DFT results

compound; case; theory; remark; result
free-standing (101) slab of tetragonal (P42/nmc) HfO2 with 8 cation layers; indexed with a = 3.6 Å, b = 3.6 Å, c = 5.2 Å, 4 × (O → 2 F) per 45 Å² surface cell on each side; one-shot HSE06 on r2SCAN+rVV10 orbitals and geometries; "this method missed its lab check; it may have no barrier to the lower form; only metastable; the k-mesh can miss a band edge"; "ionisation energy (from the bulk band edge, face with the higher vacuum level) 8.97 eV; ionisation energy (from the bulk band edge, face with the lower vacuum level) 8.81 eV"
a free-standing (011) film of 6 cation layers cut from polar orthorhombic (Pca21) ZrO2; polar axis c, with 3 H2O taken up on each face and 1 × (H⁺ taken off on the positive face and H⁺ added on the negative face) per 38 Å² cell; HSE06 on r2SCAN+rVV10 geometries; "this method missed its lab check; sensitive to the arrangement of H; the k-mesh can miss a band edge"; "ionisation energy (from the bulk band edge, polarization's positive face) 7.26 eV; ionisation energy (from the bulk band edge, polarization's negative face) 6.89 eV"
a free-standing (010) film of 6 cation layers cut from monoclinic (P21/c) Hf0.5Zr0.5O2; Hf and Zr in alternate planes, with 2 × (O added as a peroxide) on each face per 27 Å² cell; one-shot HSE06 on r2SCAN+rVV10 orbitals and geometries; "this method missed its lab check; the k-mesh can miss a band edge"; ionisation energy (from the bulk band edge, mean of both faces) 8.91 eV
free-standing (101) slab of tetragonal (P42/nmc) HfO2 with 6 cation layers; indexed on a 3.6 × 3.6 × 5.2 Å cell, bare, doped with 1 Al for Hf and 1 interstitial H per 45 Å² cell, dopants in the outermost cation layer; r2SCAN+rVV10; "not checked against measurements; includes the doped film's leaving its phase; the k-mesh can miss a band edge"; "ionisation energy (face near the dopants) 4.47 eV; ionisation energy (far face) 7.25 eV; electron affinity (face near the dopants) 1.64 eV; electron affinity (far face) 4.42 eV; calculated band gap (counting any surface states) 2.83 eV"
(0001)-cut slab of B4 (wurtzite, P63mc) AlN with 4 cationic layers and vacuum on both sides; bare, faces named by its polarization as cut; one-shot HSE06 on r2SCAN+rVV10 orbitals and geometries; "not checked against measurements; the film left that phase as it relaxed, and what it became depends on the search; the k-mesh can miss a band edge"; "ionisation energy (polarization's positive face) 6.28 eV; ionisation energy (polarization's negative face) 6.30 eV; electron affinity (polarization's positive face) 1.17 eV; electron affinity (polarization's negative face) 1.19 eV; calculated band gap (counting any surface states) 5.11 eV"